Computed values

Within transition-state theory on optB88-vdW//r2SCAN+rVV10 (no better than guessing on published processes), the initial uptake of MoOF4 with no inhibitor on bare cobalt(0001) versus amorphous SiO2, OH coverage 4.1 nm⁻² (precursor partial pressure 10 Pa) (remark: r2SCAN+rVV10 missed its lab check on sticking probabilities; first steps on ideal surfaces, not a film's selectivity; one patch of a glass that a learned potential made; the limits are for a further step that takes 1 s or no time; the slab has a lower form; this approach missed its lab check on selectivity; uptake on Co(0001) may be too high) is found to have a lower bound on the uptake rate on Co(0001) relative to that on SiO2 at 250 °C, as log10 of -2.2, a lower bound on the uptake rate on Co(0001) relative to that on SiO2 at 400 °C, as log10 of -4.8, a lower bound on the uptake rate on Co(0001) relative to that on SiO2 at 550 °C, as log10 of -6.2, an upper limit of log10 of the uptake rate on Co(0001) over that on SiO2 at 250 °C of 0.1, an upper limit of log10 of the uptake rate on Co(0001) over that on SiO2 at 400 °C of 0.8 and an upper limit of log10 of the uptake rate on Co(0001) over that on SiO2 at 550 °C of 1.5.